Simulation summary

ZnIn2S2TeSe [P1] / MACE-MPA-0 (machine-learned potential) / G_VRH: 16.88 GPa / Hill Young's modulus E_H: 43.23 GPa / maximum zone-centre vibrational frequency of the computational cell: 290.8 cm⁻¹ / energy of mixing ΔE_mix (reference states: ZnIn2S2Se2 and ZnIn2S2Te2, both in space group P1): 2.128 meV/atom / Poisson's ratio ν_H in the Hill approximation: 0.281 / longitudinal sound speed in the polycrystalline material: 3.436 km/s
ordered Sr0.75Ca0.25O [Cmmm] / DFT-PBEsol / G_VRH: 62.57 GPa / Hill Young's modulus E_H: 154.8 GPa / Poisson's ratio ν_H in the Hill approximation: 0.237 / longitudinal sound speed in the polycrystalline material: 6.173 km/s / shear sound speed (polycrystalline): 3.625 km/s